DFT results

According to r²SCAN+D3(BJ), Pt3Se8Ti in C2/m (-1.2% biaxial strain in the (100) plane) has a maximum first-shell bond length around titanium of 2.569 Å and a strain perpendicular to the (100) plane of 2.575 %. According to PET-OMAD-S (machine-learned potential), ordered Hf0.5Zr0.5N in P-6m2 (-0.5% uniaxial strain along [1-100]) has a strain energy of 0.329 meV atom⁻¹ and an axial stress under uniaxial loading (tensile positive) of -1.889 GPa. According to MACE-MPA-0 (machine-learned potential), Pd3Au3Al2 in R-3m has a bulk modulus of 104 GPa. At the HSE06@PBE level, O2PbSn in P4mm shows a calculated Eg of 1.23 eV.